Calculated properties

r2SCAN run on interstitial C at the coincidence interface of C54 TiSi2(001) with N-terminated wurtzite AlN(000-1), a single solute atom per 0.79 nm², 4:9 in-plane cell ratio, misoriented by 0.1°, AlN strained 2.5%/1.9%, shortest axis taken as a and longest as c (remark: not checked against measurements; an idealized interface, with no sites tried inside the AlN; the fracture surfaces are metastable; the conductor would break within itself first) finished: EFS^seg, bulk TiSi2 interstitial site to TiSi2 fracture surface (negative if bound) = -2.38 eV